Calculated properties

According to TASK, Mg2ZnTe3 (Cmc21) has a calculated band gap of 3.8 eV.